Computed values

| Formula | Symmetry | Theory | Highest long-lived on-site d-electron moment in the paramagnetic (PM) phase [μB] | Highest instantaneous on-site magnetic moment of the d electrons [μB] |
|---|---|---|---|---|
| YMnPt6 | P4/mmm | PBEsol+DMFT | 4.086 | 4.175 |
| CrNiRh2 | P4/mmm | PBEsol+DMFT | 2.285 | 2.975 |